At the hybrid DFT (HSE06) level, Cd1 Ni2 Sc3 in P4/mmm, tetragonal shows a cell volume per atom of 17.9 Å^3/atom.
According to RS-DDH, ilmenite-type zinc metagermanate has a calculated lowest direct band-gap energy E_dir of 5.322 eV.
According to MACE-MPA-0 (machine-learned potential), Gd2MnNi2 in Immm (remark: doubtful: it relaxed to a cell whose proportions differ from the given one's by over 8%; without LO-TO splitting) has a top zone-centre optical mode of 199 1/cm.
At the PET-MAD-S 1.6 (machine-learned potential) level, Cd3GeN in Pm-3m (on the lattice of Mg3GeN) shows a lowest zone-center optical phonon frequency (negative if imaginary) of 49.34 1/cm.
According to DFT-PBEsol, ordered In0.375Ga0.625P0.25As0.75 in R3m, rhombohedral (+1.2% shear deformation between [1-100] and [0001]) has a calculated energy band gap of 0.00 eV.
At the hybrid DFT (HSE06) level, Ca1 O4 Rb2 Th1 in P2/m, monoclinic (+2.4% isotropic strain within the (010) plane) shows a calculated energy band gap of 4.43 eV.
At the r2SCAN+D3(BJ) level, Bi2 S2 Te1 in C2/m, monoclinic (uniaxial strain ∥ [100]: +1.5%) shows a lowest zone-center optical phonon frequency (negative if imaginary) of 43.77 1/cm.
According to PET-OMAD-S (machine-learned potential), ordered Cd0.8Hg0.2Te in I-4, tetragonal has a B_0 of 40 GPa.
At the DFT (r2SCAN) level, Be2Cd2STe3 in Pmm2 shows a cell volume per atom of 26.1 Å^3/atom.
According to PET-MAD-S 1.6 (machine-learned potential), C5 Si4 Ti1 in P3m1, trigonal has a B_0 of 197 GPa.
According to GLLB-SC, ordered Hf0.5Ti1.5SiC3 in P3m1, trigonal has an effective mass of electrons of 0.92 mₑ.
At the hybrid DFT (HSE06) level, ordered Ba0.5Sr0.5Au2 in C2/m, monoclinic shows an average DOS within approximately ±0.4 eV of the Fermi level of 0.310 states/eV per atom.
According to DFT (r2SCAN), Al1 As1 Ga2 Sb2 in I-4m2, tetragonal has an average DOS within approximately ±0.2 eV of the Fermi level of 0.348 states/eV per atom.
At the DFT-PBEsol level, Cu1 La1 Y2 in P4/mmm, tetragonal shows a Debye temperature Θ_D from the average sound velocity of 224.7 K.
At the WC level, Ba2LaTaO6 in R-3 shows a calculated energy band gap of 3.68 eV.
According to DFT-PBEsol, Nb5Mo3 in P4/mmm (at 6 GPa) has a cell volume per atom of 16.2 Å^3/atom.